First-principles data

When K3BiAs6Se12 (P-3) is calculated with r2SCAN+rVV10 and r2SCAN, the strongest infrared line is 200 cm-1, the strongest infrared line's intensity is 1091 km/mol, the total infrared intensity is 3894 km/mol and the highest polar longitudinal frequency is 286 cm-1.

When Cu₂ZnSnSeS₃ (No. 1) is calculated with DFT-r2SCAN, the strongest infrared line is 333 cm-1, the strongest infrared line's intensity is 229 km/mol, the total infrared intensity is 1646 km/mol and the highest polar longitudinal frequency is 347 cm-1.

When Cs2CdV2O6Cl2 (Cm) is calculated with DFT-r2SCAN, the strongest infrared line is 691 cm-1, the strongest infrared line's intensity is 3048 km/mol, the total infrared intensity is 7824 km/mol and the highest polar longitudinal frequency is 1017 cm-1.

We ran r2SCAN and HSE06 on LaScIrO₆ (lanthanum scandium iridium oxide) (No. 163) and found that its strongest infrared line is 402 cm-1, its strongest infrared line's intensity is 3084 km/mol, its total infrared intensity is 11824 km/mol and its highest polar longitudinal frequency is 722 cm-1.

We ran DFT-r2SCAN on Bi₂CuScS₅ (bismuth copper scandium sulfide) (No. 36) and found that its strongest infrared line is 198 cm-1, its strongest infrared line's intensity is 1641 km/mol, its total infrared intensity is 4645 km/mol and its highest polar longitudinal frequency is 335 cm-1.

When BiInS₃ (bismuth indium sulfide) (No. 40) is calculated with r2SCAN+rVV10 and r2SCAN, the strongest infrared line is 146 cm-1, the strongest infrared line's intensity is 602 km/mol, the total infrared intensity is 2495 km/mol and the highest polar longitudinal frequency is 299 cm-1.

When Cs₂MnTe₂ (cesium manganese telluride) (No. 72) is calculated with r2SCAN+rVV10 and HSE06, the strongest infrared line is 174 cm-1, the strongest infrared line's intensity is 176 km/mol, the total infrared intensity is 395 km/mol and the highest polar longitudinal frequency is 199 cm-1.

We ran DFT-r2SCAN on RbScHBP2O9 (P-1) and found that its strongest infrared line is 970 cm-1, its strongest infrared line's intensity is 1711 km/mol, its total infrared intensity is 12854 km/mol and its highest polar longitudinal frequency is 3712 cm-1.